Simulation summary

SG4 run on Rb2AuF (R-3m) finished: theoretical band gap = 1.9 eV
HISS run on AlC2Hf (P4/mmm, no. 123), uniaxial [001] strain of +2.4%, laterally clamped finished: theoretical band gap = 0.0 eV